DFT results

Task: estimate the r²SCAN result for Si-site N complexed with H in the vicinity of the Si(001)–Si3N4 interface (4.3 Å into the Si from interface 1) (remark: one site in one model; not checked against measurements).
Answer: H binding energy at fixed charge state q = +1 (free-atom reference, positive = bound) 1.99 eV

Q: What does HSE06 give for an O vacancy with added H near the interface of amorphous Al2O3 on ZnO(11-20) (0.5 Å into the ZnO from interface 1) (remark: one site in one model; the passivant doesn't stay bonded at the defect; its depth differs with its charge; not checked against measurements)?
A: The H binding energy Eb (free-atom reference, EF at the ZnO VBM, positive = bound) is 5.15 eV and the binding energy relative to an isolated H atom with the Fermi level at midgap of ZnO (positive = bound) is 3.89 eV.

Q: What does HISS give for Si-site B complexed with H in the vicinity of the Si(001)–HfO2 interface (8.6 Å into the Si from interface 1, the upper (001) face of Si against HfO2) (remark: one site in one model; not checked against measurements)?
A: The H binding energy at fixed charge state q = -1 (free-atom reference, positive = bound) is 1.00 eV, the energy gained on binding a free hydrogen atom when the Fermi level lies at the valence band maximum of silicon is 2.66 eV, the BE relative to gas-phase atomic H (EF = (EC + EV)/2 of Si, positive = favorable binding) is 1.95 eV and the binding energy Eb with respect to a free H atom (EF at the Si CBM, Eb > 0 if bound) is 1.25 eV.

Task: estimate the r2SCAN+rVV10 result for an O dangling bond (backed by one Si) with added H near the interface of amorphous SiO2 on monolayer MoS2 (0.5 Å into the amorphous SiO2 from interface 1) (remark: one site in one model; a lower structure may be missing; the same calculation in HSE06 missed its lab check).
Answer: Eb (>0 bound, free H atom reference) at midgap EF in ML MoS2 4.65 eV and Eb relative to an isolated H atom (positive if bound), EF at the conduction-band minimum of monolayer MoS2 3.79 eV

Task: estimate the r²SCAN result for an N dangling bond + H, backed by two Si, near the interface of Si3N4 on polar Al0.25Ga0.75N faces (2.6 Å into the amorphous Si3N4 from interface 2, the N face, (000-1), of Al0.25Ga0.75N against Si3N4) (remark: one site in one model; a lower structure may be missing; not checked against measurements).
Answer: binding energy relative to an isolated H atom with the Fermi level at midgap of Al0.25Ga0.75N (positive = bound) 4.10 eV and H binding energy Eb (free-atom reference, positive if bound, EF at the Al0.25Ga0.75N CBM) 2.95 eV

Task: estimate the r²SCAN result for (V_As + H) near the interface of cation-terminated In0.5Ga0.5As(001) with overlying Al2O3 (2.0 Å into the In0.5Ga0.5As from interface 1, the upper cation-terminated (001) face of In0.5Ga0.5As against Al2O3) (remark: one site in one model; includes a wider rearrangement of the stack; the passivant doesn't stay bonded at the defect; not checked against measurements).
Answer: H binding energy at fixed charge state q = -2 (free-atom reference, positive = bound) 2.36 eV

Task: estimate the HISS result for Pt on Si's site with added H near the interface of SiO2 on Si(001) (3.6 Å into the Si from interface 1) (remark: one site in one model; not checked against measurements).
Answer: H binding energy at fixed charge state q = +1 (free-atom reference, positive = bound) 2.59 eV, H binding energy at fixed charge state q = 0 (free-atom reference, positive = bound) 2.31 eV, H binding energy at fixed charge state q = -1 (free-atom reference, positive = bound) 2.61 eV, H binding energy at fixed charge state q = -2 (free-atom reference, positive = bound) 2.51 eV, energy gained on binding a free hydrogen atom when the Fermi level lies at the valence band maximum of silicon 2.59 eV and BE relative to gas-phase atomic H (EF = (EC + EV)/2 of Si, positive = favorable binding) 2.31 eV

Q: What does r²SCAN give for C in place of O with additional H near the interface of amorphous SiO2 atop amorphous InGaZnO4 in model 2 (6.6 Å into the amorphous InGaZnO4 from interface 1) (remark: one site in one model; not checked against measurements)?
A: The H binding energy at fixed charge state q = -1 (free-atom reference, positive = bound) is 3.69 eV.